alpha-quartz silicon dioxide, Nb substitutional on Si (NbSi) / DD-RSH-CAM (remark: this method missed its lab check on levels) / 300 K emission peak width (FWHM) for capture of a VBM hole by the 0 charge state: 0.98 eV
tetragonal barium titanium oxide, Cr substitutional on Ti (CrTi) / HSE06 hybrid DFT (remark: the perfect host is probably unstable at 0 K; a charge may not be stable; this method missed its lab check on levels) / PL FWHM (300 K, electron capture, initial charge 0): 0.81 eV
anatase titania (I4_1/amd, no. 141), Y substitutional on Ti (YTi) / DD-RSH-CAM (remark: this method missed its lab check on levels) / PL FWHM (300 K, electron capture, initial charge 0): 0.81 eV
4H-silicon carbide, Zn substitutional on Si (ZnSi), on the 2b site with 4 C neighbours at a mean 1.89 Å / HSE06 hybrid DFT (remark: a charge may not be stable) / PL FWHM (300 K, electron capture, initial charge -1): 0.40 eV
alpha-silicon nitride, Au interstitial (Au(i)) / DD-RSH-CAM (remark: a lower state may be missing; this method missed its lab check on levels) / 300 K emission peak width (FWHM) for capture of a VBM hole by the 0 charge state: 0.63 eV
3C-gallium(III) phosphide, Ta substitutional on Ga (TaGa) / HSE06 hybrid DFT / PL FWHM (300 K, electron capture, initial charge +1): 0.21 eV
monoclinic hafnium dioxide, Mn interstitial (Mn(i)) / DD-RSH-CAM (remark: a lower state may be missing; this method missed its lab check on levels) / PL FWHM (300 K, electron capture, initial charge +3): 0.71 eV
rutile stannic oxide, In substitutional on Sn (InSn) / DD-RSH-CAM (remark: a lower state may be missing; this method missed its lab check on levels) / PL FWHM (300 K, electron capture, initial charge 0): 0.70 eV